First-principles data

| Formula | Space group | Case | Functional | Remark | Result |
|---|---|---|---|---|---|
| SiC (polytype 3C, space group F-43m, dopant S, C-site dopant occupancy 3.12%, concentration 1.5×10²¹ cm⁻³) | - | periodically doped with neutral impurities, r2SCAN cell parameters from before doping, excluding SOC | r²SCAN | the same calculation in HSE06 missed its lab check | theoretical doping-induced band gap change between the host-like band edges -0.068 eV |
| layer of (100)-oriented o-Hf0.5Zr0.5O2 with an amorphous SiO2 underlayer | - | Zr atom (bonded to 6 O at 1.99 to 2.61 Å and 1 Cl at 3.13 Å; bonded to the added Cl; 1.5 Å into the orthorhombic Hf0.5Zr0.5O2 from the interface) at an O vacancy with added Cl (charge +3; 0.5 Å into the amorphous SiO2 from the interface) in a stack | HSE06 | one small model of the interface; the alloy is an ordered stand-in | ground-state intrinsic atomic orbital charge q_IAO of Zr 1.60 e |
| reaction Ta(HN(CH3)2)(N(CH3)2)4(NH2)* → Ta(N(CH3)2)4(NH2)* + HN(CH3)2* on N-terminated ε-TaN(10-11) | - | - | optB88-vdW//rev-vdW-DF2 | the same calculation in rev-vdW-DF2 missed its lab check | activation energy (E_a) relative to the adsorbed reactant state 0.29 eV |
| isolated Si adatom on Ir(110) | - | - | RPBE | not checked against measurements | E_ads (vs. isolated atom, negative = bound) -6.091 eV |
| monoclinic HfO2 | P21/c | Al on Hf's site next to Al on Hf's site, net spin 1 μB at charge -1 and 0 μB at charge -2, in a metastable form at charge -1 | r²SCAN | one charge is never the lowest (negative U) | ΔQ (-1/-2) 2.55 amu^½ Å; maximum atomic displacement between charge states -1 and -2 0.21 Å |
| PtAl2 | Fm-3m | CaF2-type, uniaxial tensile stress along [111] superimposed on a fixed hydrostatic pressure of 8 GPa, other stresses relaxed, stress and strain measured from the pressurized state | r²SCAN | past the first instability in r2SCAN | stiffness of the softest long-wavelength acoustic mode at a tensile strain of 10% -2.2 GPa; stiffness of the softest long-wavelength acoustic mode at a tensile strain of 12.5% -4.8 GPa; stiffness of the softest long-wavelength acoustic mode at a tensile strain of 18.8% -3.4 GPa; stiffness of the softest long-wavelength acoustic mode at a tensile strain of 30% -20.1 GPa |
| monoclinic ZrO2 | P2_1/c | Ge_Zr-V_O associate, charge +1, spin 1/2, on the O site with 3 Zr at a mean 2.09 Å, about C1 symmetry, nucleus: O with 1 Ge at 2.09 Å and 3 Zr at 2.15 to 2.29 Å, 2.09 Å from the atom with the most spin | PBEsol on HSE06 geometries | this charge is never the stable one | ¹⁷O Fermi contact term -64.2 MHz; A_dip(¹⁷O) (A∥ = A_iso + 2A_dip) -14.7 MHz; C_Q(¹⁷O) -2.77 MHz; spin density integrated over the atom's Voronoi cell 0.102 electrons |
| amorphous GeO2 | - | one H2O molecule, at one cell's bottleneck, centred 2.72 Å from the nearest atom of the undisturbed glass, closest contact H to O 1.99 Å | r2SCAN+rVV10 | not checked against measurements; a learned potential made the glass; what the saddle joins is unconfirmed; one of the path's saddles is unconfirmed, so the barrier may be too low; a lower path may be missing | permeation energy barrier ΔE_perm (top of the easiest pathway through the glass, with the free gas as zero) -0.28 eV; energy barrier for diffusion along the easiest path through the glass (highest point minus lowest-energy site) 0.73 eV; ZPE correction to the permeation barrier 0.06 eV |
| Ru-site Au in amorphous Ru72B28 | - | mean of the per-site values | RPBE on r2SCAN geometries | not checked against measurements; a learned potential made the glass; some hops end in hardly any well; sites were chosen for an easy hop of the host's atom | barrier to jump into a neighbouring Ru vacancy 0.47 eV |
| hydroxylated (001) face of anatase-phase TiO2 bearing 4.7 terminal OH groups per square nanometer | - | surface Ti atom (bonded to 5 O and H; 1.7 Å below the adsorbate-free surface's top heavy atom) beside intact adsorbed SiH2Cl2, coverage = 0.78/nm2 | r2SCAN+rVV10 | the real surface's full reconstruction is left out; partly dissociated, with a bond stretched by over 18% | Ti-O bond length (min) 1.86 Å; longest Ti–O bond length 1.99 Å; Ti–H bond length 2.11 Å |
| Zn substituting for one Si atom at a depth of 5.0 Å in Si/Ti-terminated TiSi(210) | - | cell axes ordered b < c < a | rev-vdW-DF2 | this method missed its lab check on pure metals | ΔE_sub (Zn from Zn(s), Si to Si(s)) 1.18 eV |
| Sb located at the Σ5 (001) twist grain boundary of bcc Mo | - | substitutional at the most compressed Mo site, one solute per 0.99 nm² | r²SCAN | this method missed its lab check | solute segregation energy, referenced to a substitutional site in bulk Mo (negative values favour segregation) -0.30 eV |
| shorted MIM capacitor with a wurtzite Al0.86Sc0.14N(0001) dielectric and Rh(111) electrodes | - | 8 cation layers thick, ordered alloy with minority cations in zigzag chains, fcc Rh strained to match the film, abrupt interfaces, single domain | RPBE on r2SCAN+rVV10 geometries | the same calculation in HSE06 missed its lab check | electron barrier height for polarization directed away from the interface 2.01 eV; electron injection barrier at the electrode to which the polarization points 2.10 eV; hole Schottky barrier height with polarization pointing away from the interface 1.50 eV; hole Schottky barrier height with polarization pointing toward the interface 1.40 eV |
| the aqueous half-reaction [Ni(NH3)6]³⁺ + e⁻ ⇌ [Ni(NH3)6]²⁺ | - | - | ωB97M-V/SMD//B3LYP-D4 with 12 explicit outer waters | the method's mean absolute error on like measurements is 0.19 V | E° vs SHE 1.55 V |
| zinc-blende InP | F-43m | C_P-Si_In associate, charge 0, atom: Si with 1 C at 1.87 Å and 3 P at 2.35 Å, part of the defect | r²SCAN | - | net Bader charge on Si in the ground state 2.03 e |
| breaking of the Si-N bond by F⁻(aq) in silicon nitride modeled as the cluster Si(NH2)2(OH)-NHSiH3 | - | 4 added explicit waters, c(etchant) = 1 mol/L, along the associative path | ωB97M-V/SMD//B3LYP-D4 | this method missed its lab check | electronic complexation energy (reactant complex minus separated reactants) -53.5 kJ mol⁻¹; electronic energy of the first transition state (Si-F bond formation) relative to the separated reactants -23.1 kJ mol⁻¹; electronic energy of formation of the first intermediate (adduct) from the isolated reactants -53.3 kJ mol⁻¹; second-step (H transfer) transition-state electronic energy relative to the reactants at infinite separation -3.9 kJ mol⁻¹; electronic energy of the second reaction intermediate (adduct) measured from the reactants at infinite separation -15.1 kJ mol⁻¹; electronic energy of TS3 (Si–N bond cleavage and H transfer) relative to separated reactants -12.2 kJ mol⁻¹ |
| rutile-phase TiO2 containing 1 Y in place of Ti and 1 Cl in place of O per 16 formula units | - | most stable configuration found, fully relaxed cell, monoclinic Cm, parent rutile axes with a ≤ b, monodomain, constant strain, T = 0 K | PBEsol | the same calculation in r2SCAN+rVV10 missed its lab check; the rutile cell can't hold a distortion that may lower it; a very soft mode makes the permittivity uncertain along one axis; the cell is polar, so this may be a frozen ferroelectric's response; undoped rutile TiO2 comes out much too soft | smallest principal component of the static permittivity tensor 32.9; middle principal value of the diagonalised static permittivity tensor 135; static relative permittivity ε_r (maximum principal value) 309 |
| amorphous indium gallium zinc oxide with an atomic ratio of In:Ga:Zn = 3:1:1 | - | O atom (neighbours In at 2.04 Å (which has 4 O), In at 2.12 Å (5 O), In at 2.15 Å (5 O); 2.58 Å from the defect) at an O vacancy (charge +2; the missing O was bonded to 3 In; nearest metals In at 2.4 Å, In at 2.5 Å, In at 3.0 Å, Zn at 3.1 Å and In at 3.2 Å), spectral broadening 1 eV, measured ZnO peak used as the energy calibration standard | LAK with a full core hole on r2SCAN geometries | not checked against measurements; a learned potential made the glass | O K-edge absorption cross section at the 1st of 2 peaks 1.17 Mb; σ_peak (O K-edge, 2nd of 2 peaks) 0.68 Mb |
| COH adsorbate on Al/Cu-terminated θ-phase CuAl2(101) | - | - | optB88-vdW//rev-vdW-DF2 | the same calculation in rev-vdW-DF2 missed its lab check | ΔE_form with CH4, H2O and H2 gases as the energy reference 2.41 eV |
| elementary step Al(CH3)2Cl* → Al(CH3)2* + Cl* on the Al termination of Al3Ti(110) at 8.6 nm⁻² Br precoverage | - | simulation cell of 1.4 nm² in the surface plane | harmonic transition-state theory on optB88-vdW//rev-vdW-DF2 | the same calculation in rev-vdW-DF2 missed its lab check on clean surfaces' barriers; the surface itself rearranges; the layer rearranges into a lower form than its reference; the layer has a lower arrangement that the search missed; counts from the reactant's rearranged layer; the top may be too high, as its layer is in a higher form than the reactant's; may include a further rebuilding of the surface; may be too fast, as any rise to the separated fragments isn't counted | log10 of the rate constant of the forward reaction in s⁻¹ at 200 °C -4.1; log10 of the rate constant of the forward reaction in s⁻¹ at 300 °C -1.4; log10 of the rate constant of the forward reaction in s⁻¹ at 400 °C 0.5 |
| theta-Al2O3 | - | Hf_Al-Mg_Al associate, charge -1, spin 1/2, on the Al site with 6 O at a mean 1.93 Å and the Al site with 6 O at a mean 1.93 Å, about C1 symmetry, nucleus: Al with 6 O at 1.80 to 1.98 Å, 3.06 Å from the atom with the most spin | r2SCAN on HSE06 geometries | the isotropic part lacks core polarization | a_iso(²⁷Al) 67.8 MHz; ²⁷Al anisotropic hyperfine constant b (A∥ = a + 2b) 1.70 MHz |
| the aqueous cleavage of the Sn-O bond of Sn(OH)3-OSn(OH)3 (a cluster model of SnO2) by acid hydrolysis with H3O⁺ | - | 2 further explicit waters, etchant at 1 mol/L, hydrolysis | ωB97M-V/SMD//B3LYP-D4 | this method missed its lab check; rough, as its top isn't a saddle; the metal has fewer neighbors than in many solids, so may react far more easily than its film; the metal may hold too few waters; ωB97M-V's barriers on metals are below measured ones; forms with a further bridge, which can be much lower, were left out | gas-phase electronic energy term in the Gibbs free energy barrier ΔG‡ at 25 °C 61.6 kJ mol⁻¹; implicit-solvent correction to the activation free energy at 25 °C -16.0 kJ mol⁻¹; ZPE correction to the activation free energy at 25 °C 0.4 kJ mol⁻¹; thermal enthalpy component of the free energy barrier at 25 °C -2.9 kJ mol⁻¹; activation entropy term −TΔS‡ at 25 °C 5.7 kJ mol⁻¹ |
| N DB with two Si back bonds and one Ga back bond near the Si3N4/GaN interfaces on the polar faces | - | 1.3 Å into the amorphous Si3N4 from interface 1, the Ga face, (0001), of GaN against Si3N4, total charge +1, reaction: N-H + H on an anion → bare N + H2 | r²SCAN | one path at one site in one model; the climb out of an intermediate well exceeds this barrier; more than one step, with one saddle converged; a lower spin state wasn't relaxed; no saddle lies above both ends; not checked against measurements | activation energy of the reverse reaction 0.00 eV |
| cubic Y2O3 | Ia-3 | Ge on Y's site next to Hf on Y's site, charge -1, spin 1/2, on the Y site with 6 O at a mean 2.28 Å and the Y site with 6 O at a mean 2.28 Å, about C1 symmetry, nucleus: O with 3 Y at 2.14 to 2.21 Å, 3.39 Å from the atom with the most spin | r2SCAN on HSE06 geometries | in a test radical the isotropic part was over 25% off the all-electron value | ¹⁷O Fermi contact term -13.9 MHz; A_dip(¹⁷O) (A∥ = A_iso + 2A_dip) -2.32 MHz |
| amorphous indium gallium zinc oxide with an atomic ratio of In:Ga:Zn = 1:1:4 | - | O atom (bonded to 1 In, 1 Ga and 2 Zn at 1.85 to 2.09 Å), quenched sample no. 6, free of defects | r²SCAN | such values missed their lab check; a learned potential made the glass | ¹⁷O quadrupolar coupling constant C_Q 2.30 MHz; electric field gradient asymmetry parameter 0.53 |
| monoclinic Ga2O3 | - | F_O-V_Ga associate, Ga site with 4 O neighbours at a mean 1.84 Å and O site with 3 Ga neighbours at a mean 1.91 Å, magnetic moment 1 μ_B at q = -1 and 0 μ_B at q = -2, metastable configuration at q = -2 | DD-r2SCAN | - | double acceptor level (-/2-) above E_v 3.08 eV; double acceptor level (-/2-) below E_c 2.46 eV |
| adsorbate-free W(110) | - | N atom (bonded to 2 N, and to W of the surface) of intact adsorbed benzotriazole, coverage = 0.88/nm2 | r2SCAN+rVV10 | - | shortest N–N bond length 1.43 Å; d_max(N–N) 1.53 Å; N–W(surf) bond length 2.17 Å; vertical offset Δz from the highest non-H atom of the pre-adsorption surface 2.0 Å |
| the second transition state in the aqueous cleavage of the Si-N bond of Si(SiH3)2(NH2)-NHSiH3 (a cluster model of silicon-rich nitride) by F⁻ | - | 3 further explicit waters, etchant at 1 mol/L, associative path; at this point: H transfer | ωB97M-V/SMD//B3LYP-D4 | - | Si-N WBO (bond to leaving group) 0.47; central Si atomic charge (IAO) 1.04 e; q_IAO(leaving N) -1.04 e |
| adsorbed In5 cluster on an α-cristobalite SiO2(101) slab with areal densities of 2.4 nm⁻² for OSi(CH3)3 and 2.4 nm⁻² for OH | - | most favorable lying-down configuration | r2SCAN+rVV10 | the flat form may be barely stable, or a saddle | shortest In-In bond length in the cluster 2.80 Å; shortest distance to a surface H atom 2.98 Å; cluster net charge from Bader analysis 0.12 e; net spin magnetisation of the cluster by Hirshfeld partitioning 1.0 μ_B; adhesion energy from a single-point free-cluster reference at the supported geometry (positive if bound) 0.46 eV |
| Ti3SiC2 | P6_3/mmc | vanadium interstitial | r²SCAN | - | Bader charge on V 0.21 e; magnetic moment on the V atom 1.29 μ_B; relaxation volume 12.5 Å³; minimum V-Si distance 2.31 Å; minimum V-Ti distance 2.50 Å |
| BN | F-43m | Cr_B, N↑ − N↓ equivalent to 3 μB at q = 0 and 4 μB at q = -1 | HISS | such barriers missed their lab check, and real ones can be far lower | classical electron trapping barrier from configuration-coordinate potential energy curves, defect charge 0 before capture 0.91 eV; E_b (Marcus), electron capture, q = 0 0.80 eV |
| Ge(100)-(2×1) with 0.5 ML SH and 0.5 ML H (one of each on every dimer, SH all on one side of the row) | - | band of the torsion of SH bonded to Ge (one mode per cell), lateral cell size 1.3 nm² | rev-vdW-DF2 | not checked against measurements | IR intensity per cell with the field normal to the surface 0.0 km/mol |